At the r²SCAN level, MgSc2S3 (space group Pnma) shows a daylight transmittance of a 10 nm film of 82 %, a bandwidth of hyperbolic dispersion of 0.00 eV and an average interband contribution to Im(ε) in the 800–2500 nm range of 13.
According to r²SCAN+rVV10, ZrGaCsBr6 (space group P-31c) has a Br 4p orbital occupancy per atom of 5.4 and a bromine 4p band centre (filled states only, valence band top at zero) of -2.33 eV.
According to r²SCAN+U+rVV10, MnGe2I6 (space group P-31m) has an effective mass of electrons of 0.48 m_0.
According to r²SCAN, AlPt4Pd4 (space group I4/mmm) (remark: metallic, and in good metals electrons carry most of the heat) has a Pugh's ductility index (B/G) of 3.46, a vl of 4.50 km/s, a transverse sound velocity of 2.06 km/s, an average elastic wave velocity vm of 2.32 km/s, a characteristic Debye temperature Θ of 281 K and a glass limit of κ_lat of 0.79 W/(m K).
According to r²SCAN, ReCa2RbN4 (space group Pmn2_1) has a me* along b of 1.9 m_0, a me*[001] of 2.5 m_0 and an electron effective mass me* along the a direction of 3.7 m_0.
At the r²SCAN level, Au3Ag2 (space group P4/m) shows a volume-normalized absorption cross section of a small nanosphere in water (400–700 nm) of 35 μm²/μm³ and a volume-normalized absorption cross section of a small nanosphere in water (700–1350 nm) of 0.83 μm²/μm³.
At the r²SCAN level, RbCdN3O6 (space group R3) shows a Rb 4p orbital occupancy per atom of 6.0, a rubidium 4p band centre (filled states only, valence band top at zero) of -9.54 eV, a Cd 4d orbital occupancy per atom of 10, a cadmium 4d band centre (filled states only, valence band top at zero) of -6.93 eV, a N 2p orbital occupancy per atom of 2.6 and a nitrogen 2p band centre (filled states only, valence band top at zero) of -6.73 eV.
According to r²SCAN + SOC, K5OI2Br (space group Immm) has a spin-splitting energy ΔE (VB) of 0.00 meV, a linear spin-splitting coefficient for holes of 0.00 eV Å, a spin splitting ΔCB of 0.00 meV and a conduction-band spin-splitting coefficient α of 0.00 eV Å.
At the r²SCAN level, AlSrF5 (space group I4/m) shows an Al 3p orbital occupancy per atom of 0.5, an aluminum 3p band centre (filled states only, valence band top at zero) of -3.17 eV, a F 2p orbital occupancy per atom of 5.7 and a fluorine 2p band centre (filled states only, valence band top at zero) of -1.69 eV.
At the r²SCAN+rVV10 level, AcH2Br (space group P-3m1) shows a conduction-band effective mass parallel to the ab plane of 1.0 m_0 and a me*[001] of 1.9 m_0.
At the r²SCAN+rVV10 level, La3AsN (space group C2/m) shows a volume dependence of the magnetic moment, ∂ln m/∂ln V of 0.43 and a bulk modulus of 51.2 GPa.
At the r²SCAN level, Hf2Be2Tl (space group Cmmm) shows an interband part of Im ε(ω) at a photon energy of 3 eV of 17 and an interband part of Im ε(ω) at a photon energy of 5 eV of 7.7.